First-principles data

With DFT-r2SCAN, we obtain for SrMg$_{2}$ZnF$_{8}$ (space group Cmmm) a hole effective mass along c of 4.2 m₀, a m$_{h}$* (∥ a) of 4.3 m₀ and a hole effective mass along b of 36 m₀.
With DFT-r2SCAN, we obtain for Hf2Ir2BiSb (space group Pm) a hole effective mass along b of 0.43 m₀, a hole effective mass at 15 degrees from the direction perpendicular to the bc plane of 0.49 m₀ and a hole band mass in a direction inclined at 15° to [001] of 0.59 m₀.
Calculations on CuMnO$_{3}$ (space group P-1) with r2SCAN+U yield a hole mass along an axis tilted 8° from [1−11] of 1.3 m₀, an effective hole mass along a direction 14 degrees from the crystallographic b axis of 2.6 m₀ and a hole mass along an axis tilted 6° from [10−1] of 5.3 m₀.
With DFT-r2SCAN, we obtain for indium niobate (space group Cmcm) a m$_{h}$* (∥ a) of 0.81 m₀, a hole effective mass along b of 2.1 m₀ and a hole effective mass along c of 2.6 m₀.
Calculations on sodium orthostannate (space group P-1) with DFT-r2SCAN yield a hole mass along an axis tilted 12° from [11−1] of 13 m₀, a hole mass along an axis tilted 5° from [101] of 19 m₀ and a hole mass along an axis tilted 28° from [1−10] of 40 m₀.
With DFT-r2SCAN, we obtain for Zn$_{2}$Se$_{3}$O$_{8}$ (space group C2/c) a hole mass along an axis tilted 6° from [10−1] of 5.1 m₀, a hole effective mass along b of 8.9 m₀ and a m*$_{h}$ (∥ [101]) of 15 m₀.
With r2SCAN+U+rVV10, we obtain for NaAgMoBr6 (space group P-31c) an effective mass of holes in the a–b plane of 2.8 m₀ and a hole effective mass along c of 1.0 m₀.
With r2SCAN+U, we obtain for Ce$_{3}$PuO$_{4}$Cl$_{4}$ (space group P4mm) an effective mass of holes in the a–b plane of 17 m₀.
Calculations on TlPbGaS3 (space group Cmcm) with r2SCAN+rVV10 yield a m$_{h}$* (∥ a) of 0.45 m₀, a hole effective mass along c of 0.51 m₀ and a hole effective mass along b of 0.72 m₀.
Calculations on TeO2 (space group Ima2) with DFT-r2SCAN yield a m$_{h}$* (∥ a) of 1.4 m₀, a hole effective mass along c of 2.0 m₀ and a hole effective mass along b of 9.3 m₀.
Calculations on Cs$_{3}$NiCl$_{5}$ (space group P-1) with r2SCAN+U+rVV10 yield an effective hole mass along a direction 3 degrees from the crystallographic b axis of 3.4 m₀, a m$_{h}$* (∥ a) of 3.5 m₀ and a hole effective mass at 3 degrees from the direction perpendicular to the ab plane of 29 m₀.
With r2SCAN+rVV10, we obtain for RbK3Au2Sb2 (space group Pm) a hole mass along an axis tilted 13° from [101] of 1.6 m₀, a hole effective mass along b of 1.6 m₀ and a hole mass along an axis tilted 16° from [10−1] of 3.3 m₀.
With DFT-r2SCAN, we obtain for TbTmS$_{4}$ (space group Cm) a hole effective mass at 13° from the a axis of 0.73 m₀, a hole effective mass along b of 1.4 m₀ and a hole effective mass at 13 degrees from the direction perpendicular to the ab plane of 2.2 m₀.
With DFT-r2SCAN, we obtain for LaO(OH) (space group P21/m) a hole effective mass at 8° from the a axis of 3.0 m₀, a hole effective mass along b of 3.2 m₀ and a hole effective mass at 8 degrees from the direction perpendicular to the ab plane of 3.4 m₀.
With DFT-r2SCAN, we obtain for BaInIO$_{6}$ (space group P312) an effective mass of holes in the a–b plane of 8.7 m₀ and a hole effective mass along c of 6.5 m₀.
With DFT-r2SCAN, we obtain for Na3OsH7 (space group P42/mnm) an effective mass of holes in the a–b plane of 13 m₀ and a hole effective mass along c of 31 m₀.
Calculations on K$_{2}$Zn$_{2}$MnS$_{4}$ (space group C2/m) with DFT-r2SCAN yield a hole effective mass along b of 0.35 m₀.
Calculations on K$_{2}$Al$_{2}$As$_{2}$O$_{7}$ (space group P-3m1) with DFT-r2SCAN yield an effective mass of holes in the a–b plane of 8.7 m₀ and a hole effective mass along c of 3.4 m₀.
Calculations on Cs$_{4}$FeO$_{4}$ (space group P2$_{1}$/c) with r2SCAN+U yield a hole effective mass along c of 35 m₀.
With r2SCAN+rVV10, we obtain for C5H2Cl2N4 (space group P212121) a hole effective mass along b of 2.6 m₀, a hole effective mass along c of 12 m₀ and a m$_{h}$* (∥ a) of 38 m₀.
Calculations on CsTaPS$_{6}$ (space group P2$_{1}$/c) with r2SCAN+rVV10 yield a hole effective mass at 4° from the a axis of 1.7 m₀, a hole effective mass along b of 6.7 m₀ and a hole effective mass at 4 degrees from the direction perpendicular to the ab plane of 8.1 m₀.
Calculations on CsK$_{2}$AuO$_{2}$ (space group Pnma) with DFT-r2SCAN yield a hole effective mass along b of 15 m₀, a m$_{h}$* (∥ a) of 17 m₀ and a hole effective mass along c of 20 m₀.
Calculations on Cs$_{2}$Zn$_{2}$S$_{3}$ (space group C2/m) with r2SCAN+rVV10 yield a hole effective mass along b of 0.58 m₀ and a hole effective mass at 15 degrees from the direction perpendicular to the ab plane of 5.2 m₀.
With r2SCAN+rVV10, we obtain for TlSnBr$_{3}$ (space group R3c) an effective mass of holes in the a–b plane of 2.3 m₀ and a hole effective mass along c of 2.5 m₀.
With r2SCAN+rVV10, we obtain for Bi$_{2}$IrSe$_{4}$Cl (space group C2/m) a hole effective mass at 18 degrees from the direction perpendicular to the bc plane of 0.58 m₀, a hole effective mass along b of 0.60 m₀ and a hole band mass in a direction inclined at 18° to [001] of 5.2 m₀.
With DFT-r2SCAN, we obtain for Ba$_{2}$CaWN$_{4}$ (space group Fddd) a hole effective mass along b of 1.2 m₀, a m$_{h}$* (∥ a) of 1.6 m₀ and a hole effective mass along c of 2.3 m₀.
With DFT-r2SCAN, we obtain for LaYS$_{2}$F$_{2}$ (space group P4mm) an effective mass of holes in the a–b plane of 1.2 m₀ and a hole effective mass along c of 1.7 m₀.
Calculations on Ca$_{3}$CuRhO$_{6}$ (space group C2/c) with DFT-r2SCAN yield a hole effective mass at 42 degrees from the direction perpendicular to the bc plane of 3.6 m₀, a hole effective mass along b of 3.9 m₀ and a hole band mass in a direction inclined at 42° to [001] of 11 m₀.
Calculations on Li$_{2}$PmCoH$_{8}$ (space group P-3m1) with DFT-r2SCAN yield an effective mass of holes in the a–b plane of 0.22 m₀ and a hole effective mass along c of 4.5 m₀.
Calculations on CaV$_{4}$O$_{10}$ (space group Pmm2) with r2SCAN+U yield a m$_{h}$* (∥ a) of 3.9 m₀ and a hole effective mass along b of 41 m₀.
With r2SCAN+rVV10, we obtain for KSr$_{2}$NpBr$_{8}$ (space group P2/m) a hole effective mass at 17° from the a axis of 11 m₀ and a hole effective mass at 17 degrees from the direction perpendicular to the ab plane of 34 m₀.
With DFT-r2SCAN, we obtain for TlC$_{3}$H$_{2}$S (space group P-1) a hole effective mass at 2 degrees from the direction perpendicular to the bc plane of 0.67 m₀, a hole effective mass at 10 degrees from the direction perpendicular to the ab plane of 3.1 m₀ and an effective hole mass along a direction 10 degrees from the crystallographic b axis of 7.6 m₀.